DFT results

TM run on SrCuCl₄ (I4/mcm) (remark: not the ground state) finished: computed energy gap = 0.4 eV
DFT-LDA run on Sr₂HfO₄ (Pbam) finished: computed energy gap = 3.3 eV
HSE03 run on Ba2TaSnO6 (P4/mmm), at 16 GPa finished: computed energy gap = 0.0 eV
HSE06 hybrid DFT run on Mg2SnSiN4 (I-4) finished: computed energy gap = 3.4 eV
HSE06 hybrid DFT run on Li2MgCdP2 (P-4m2) finished: computed energy gap = 2.1 eV
AK13 run on In₂AlGaSe₄ (Cm) finished: computed energy gap = 1.5 eV
r2SCAN+D3(BJ) run on AgCuCdSiSe₄ (I-4), +3.6% strain applied along the [110] axis finished: computed energy gap = 0.6 eV
HSEsol run on TiGeO₄ (I-4m2), (001) in-plane biaxial strain of +2.4%, no out-of-plane cell relaxation finished: computed energy gap = 3.9 eV